transition-state theory on r²SCAN+rVV10 run on bare Cu(111) slab, bis(cyclopentadienyl)ruthenium adsorbed on a full inhibitor layer of 3-hexyne (bound by hexyne → C6H9* + ½ H2; 2.7 per nm²), less one molecule per cell,, 1.48 nm² slab cell, gas phase at 10 Pa (remark: not checked against measurements; with estimated vibrations) finished: lg θ_eq for molecular adsorption at 250 °C, with no reactions considered = -4.6
r²SCAN + Boltzmann transport run on C40 TaSi2 (P6222, #180) (remark: this method missed its lab check) finished: phonon-limited electrical resistivity along a at 295 K = 37.4 μΩ-cm, phonon-limited electrical resistivity along c at 295 K = 20.5 μΩ-cm, phonon-limited electrical resistivity at 295 K, averaged over directions = 29.4 μΩ-cm
r²SCAN with half a core hole run on amorphous mixed oxide of indium, gallium and zinc in the atomic proportions 2:1:2, O atom (neighbours Zn at 1.93 Å (which has 4 O), In at 2.09 Å (5 O), In at 2.14 Å (6 O); 2.01 Å from the defect) at an O vacancy (charge +2; the missing O was bonded to 2 In and 2 Zn; nearest metals Zn at 1.8 Å, In at 2.3 Å, Zn at 2.9 Å, In at 2.9 Å and Zn at 3.2 Å), smeared by 1 eV, energy axis anchored to the peak position measured for ZnO (remark: such values missed their lab check; a learned potential made the glass) finished: O K-edge XANES onset energy at σ = 0.25 Mb = 530.70 eV, intensity-weighted mean energy of the O K-edge absorption (528–548 eV) = 538.35 eV, O K-edge XANES peak energy (peak 1 of 6) = 532.1 eV, O K-edge photoabsorption peak location (no. 2 of 6) = 533.7 eV, O K-edge XAS peak energy E_peak (3rd of 6) = 537.3 eV, position of the 4th of 6 absorption peaks at the O K edge = 539.0 eV
r²SCAN+rVV10 run on a vacancy of O at the 180° domain wall on (21-30) in wurtzite ZnO, an IDB* with a kink every 2½ cells, whose step moves those kinks, charge +2, one defect per 89 Å² of wall (remark: not checked against measurements; uncorrected for its images' field, which can attract the wall) finished: defect binding energy at the domain wall, where positive values favour binding = 0.258 eV, magnitude of the defect energy difference between the two domains = 0.000 eV
LAK on r²SCAN geometries run on amorphous In-Ga oxide (In:Ga = 3:1), In atom (bonded to 5 O and 1 H; to 6 O without the defect; 1.74 Å from the defect) at interstitial H (charge -1; as H on metal; nearest metals Ga at 1.7 Å, In at 1.7 Å, Ga at 2.6 Å, In at 2.9 Å and In at 3.4 Å) (remark: such values missed their lab check, which had only other elements; a learned potential made the glass; usually not the lowest form at this charge; includes a lasting rearrangement of the glass) finished: ¹¹⁵In quadrupolar coupling constant C_Q = -245 MHz
PBEsol on r²SCAN geometries run on Ti5Si3 (P63/mcm, #193), Li diffusing by the vacancy mechanism, Ti-site substitutional–vacancy pair, vacancy also on the Ti site (remark: the same calculation in r2SCAN missed its lab check) finished: activation energy for diffusion with a frozen-in vacancy concentration = 2.43 eV
HSE06 run on a-SiO2/a-InGaZnO4 interface with a nearby oxygen vacancy, 2.2 Å deep in the a-InGaZnO4 layer measured from interface 1, bonded to 1 Ga, 1 In and 1 Zn (remark: one site in one model; a lower structure may be missing; this method missed its lab check) finished: effective electron correlation energy, U_eff, of the defect in charge state +1 = -1.40 eV
rev-vdW-DF2 run on N adsorbed on Ni/Si-terminated NiSi(111), axes b < a < c, the most weakly bound atom of an adsorbed layer of 10.4 N atoms/nm² (8 per cell), with the others left on the surface, most stable site finished: maximum displacement d_max of any host atom in response to all N in the supercell = 1.05 Å, substrate distortion energy E_dist per cell from all nitrogen atoms combined = 5.10 eV